Computed values

Arsenic on the antimony site (As_Sb) (next to 3 Al and 1 Ga) in orthorhombic ordered Ga0.625Al0.375Sb [Cmm2] (substitution level 1/16) was studied in SCAN+rVV10 (remark: doubtful: it includes the strain energy of another functional's geometry), where its substitutional energy equals -0.52 eV.
Within DFT-HSE06, In substituting for Nb in NbIr [P4/mmm] (1 in 16) is found to have a substitutional energy of 0.92 eV.
Within SG4, Sb substituting for S (site 1 of 2) in KIrS2 [R3m] (1 in 14) is found to have a substitutional energy of 2.18 eV.
Si substituting for Sb (site 1 of 2) in FrRbSb3 [Fmmm] (1 in 18) was studied in DFT-r2SCAN, where its substitutional energy equals 1.12 eV.